Calculated properties

Within r2SCAN, InIrMg$_3$ in P2$_1$/m is found to have an energy width ΔE of the hyperbolic window of 0.00 eV and an avg. Im ε$_{inter}$ for λ from 800 to 2500 nm of 31.
Within r2SCAN, GaMg$_{14}$Si in Amm2 is found to have an energy width ΔE of the hyperbolic window of 0.00 eV and an avg. Im ε$_{inter}$ for λ from 800 to 2500 nm of 94.
Within r2SCAN, AlAgSr in P2$_1$/c is found to have an energy width ΔE of the hyperbolic window of 0.00 eV and an avg. Im ε$_{inter}$ for λ from 800 to 2500 nm of 41.
Within r2SCAN, Zn$_5$CuPt$_2$ in I4/mmm is found to have an energy width ΔE of the hyperbolic window of 0.00 eV and an avg. Im ε$_{inter}$ for λ from 800 to 2500 nm of 23.
Cu$_2$Pt$_5$Si in Pbam was studied in r2SCAN, where its energy width ΔE of the hyperbolic window equals 0.00 eV and its avg. Im ε$_{inter}$ for λ from 800 to 2500 nm equals 53.
Zr2Au4Zn3 in C2/m was studied in r2SCAN, where its energy width ΔE of the hyperbolic window equals 0.00 eV and its avg. Im ε$_{inter}$ for λ from 800 to 2500 nm equals 33.
Pd$_5$NbZr$_6$ in Immm was studied in r2SCAN, where its energy width ΔE of the hyperbolic window equals 0.00 eV and its avg. Im ε$_{inter}$ for λ from 800 to 2500 nm equals 50.
InZnAg$_6$ in R$\bar{3}$ was studied in r2SCAN, where its energy width ΔE of the hyperbolic window equals 0.00 eV and its avg. Im ε$_{inter}$ for λ from 800 to 2500 nm equals 23.
AuRhHf$_2$ in C2/m was studied in r2SCAN, where its energy width ΔE of the hyperbolic window equals 0.00 eV and its avg. Im ε$_{inter}$ for λ from 800 to 2500 nm equals 44.
InCuRhSr in R3m was studied in r2SCAN, where its energy width ΔE of the hyperbolic window equals 0.00 eV and its avg. Im ε$_{inter}$ for λ from 800 to 2500 nm equals 15.
Within r2SCAN, Ba2Zn2Al in C2/m is found to have an energy width ΔE of the hyperbolic window of 0.00 eV and an avg. Im ε$_{inter}$ for λ from 800 to 2500 nm of 28.
Within r²SCAN+rVV10, Bi$_2$Au$_2$Ba in P4/nmm is found to have an energy width ΔE of the hyperbolic window of 0.00 eV and an avg. Im ε$_{inter}$ for λ from 800 to 2500 nm of 20.